According to DFT (LDA), BiInS2 (P3m1, No. 156) (lattice fixed to that of AgBiS2) has a density of electronic states g(E) within roughly 0.2 eV on either side of the Fermi level of 0.697 states/eV per atom and a mean magnitude of the group velocity on the Fermi surface of 2.986 10⁵ m/s.

At the HSEsol level, SnTiPbBaO6 (F-43m, No. 216) (+1.2% [001] uniaxial strain) shows a calculated bandgap of 4.19 eV.